PET-OMat-S (machine-learned potential) predicts that orthorhombic WMoIrCo in Pmmm, No. 47 (remark: without LO-TO splitting) has a top optical phonon of 212 cm-1.

HSE predicts that tetragonal AgSn2 in I4/mcm, No. 140 (remark: without LO-TO splitting) has a top optical phonon of 146 cm-1.

r²SCAN predicts that rhombohedral Co2NiGe2 in R3m, No. 160 (uniaxial strain ∥ [11-20]: -1.6%) (remark: without LO-TO splitting) has a top optical phonon of 286 cm-1.

r²SCAN gives trigonal Cd4Be2STe5 in P3m1, No. 156 (remark: without LO-TO splitting) a top optical phonon of 516 cm-1.